First-principles data

formula; symmetry; functional; remark; result
Pd2Ir3; I4/mmm; PET-OMat-S (machine-learned potential); -; "elastic stiffness c44 145.1 GPa; VRH Poisson's ratio 0.292; aggregate compressional wave velocity V_P 4.870 km/s; transverse elastic wave velocity in the polycrystal 2.639 km/s; Debye temperature Θ_D from the average sound velocity 357.4 K"
Ru2InYO7; Imma; r²SCAN; not the ground state; bulk elastic modulus 209 GPa